Simulation summary

| Crystal | Symmetry | Method | Remark | E_f [eV/atom] |
|---|---|---|---|---|
| Al1 Nb2 Ta1 | P4/mmm | WC | - | -0.16 |
| LaAu2Ge2 | I4/mmm | HSE06 | doubtful: it includes the strain energy of another functional's geometry | -0.66 |